We ran r2SCAN on r2SCAN+rVV10 geometries on a surface N atom (bonded to 3 Si, and to Hf of the adsorbate; 1.5 Å below the adsorbate-free surface's top heavy atom) beside intact adsorbed HfF4 on non-crystalline Si3N4 functionalized with NH2 at 4.3 groups/nm² and NH at 4.3 groups/nm² (θ = 0.86 nm⁻²) (remark: one small patch, and a learned potential made the glass; the surface is metastable, as it has a lower form) and found that its ground-state QTAIM charge of N is -2.27 e and its atoms-in-molecules (AIM) charge on N with the core vacancy present and its charge counted is -1.72 e.